1. high-temperature tetragonal niobium oxide phosphate, biaxially strained by +1.6% in the (100) plane, cell otherwise fixed: HSE computed minimum direct band gap 5.169 eV, strain energy 4.356 meV per atom, mean in-plane stress (negative in compression) 3.410 GPa
2. AgAlO2 (silver aluminum oxide) in P3m1, #156: HSE computed minimum direct band gap 3.438 eV
3. Sc2GaN3 in P2/m: HSEsol computed minimum direct band gap 1.615 eV
4. BaBeCaSb2 in Cmc21, #36, biaxial ε_∥ = -1.6%, (100) plane: HISS computed minimum direct band gap 0.834 eV, strain energy 3.718 meV per atom, mean in-plane stress (negative in compression) -1.269 GPa
5. NaScSe2 in R-3m, #166: mBEEF computed minimum direct band gap 2.490 eV
6. Ag2CdGeS2Te2 in Fmm2, #42: HSE computed minimum direct band gap 0.662 eV
7. Ag3Cs2NaRb2S4 in Fmm2, #42, fixed Cs2Rb2K3NaS4 cell: AM05 computed minimum direct band gap 0.867 eV
8. SSeSi in Ima2, #46, 2 GPa: DD-r2SCANH computed minimum direct band gap 4.207 eV
9. SnF4 (tin tetrafluoride) in I-43m, #217: RS-DDH computed minimum direct band gap 7.571 eV
10. ZnIn2ZrN4 in I-4, on the lattice of ZnSc2ZrN4: evGW@r2SCAN computed minimum direct band gap 3.158 eV
11. hexagonal La2O3 in P-3m1: GGA-PBEsol computed minimum direct band gap 3.868 eV; vs experiment: La2O3 (C-form, Ia-3): optical gap = 5.6 eV (film, onset of strong absorption, UV absorption edge)
12. In4SSeTe4 in Pm: HISS computed minimum direct band gap 0.529 eV
13. B2GaInN4 in I-42m, #121, biaxial ε_∥ = +1.6%, (110) plane: HSE computed minimum direct band gap 2.974 eV
14. As2CsKMg2 in P4mm, #99: ωB97X computed minimum direct band gap 5.698 eV
15. Ag2NiO4Pt in P2/m, #10, uniaxial strain ∥ [010]: -1.5%: HSE computed minimum direct band gap 2.178 eV, strain energy 2.267 meV per atom, tension-positive uniaxial stress -3.758 GPa
16. GaInLi2Se4 in I-4, #82: DD-r2SCANH computed minimum direct band gap 3.427 eV